DFT results

Q: What does r²SCAN+DMFT at 600 K with no U on the anions, paramagnetic, at long wavelengths give for K1 Mn2 O12 P3 in #167 (double counting: following, kelvin: 600, wavelength: 633)?
A: The n(ω→0) from DMFT is 1.94.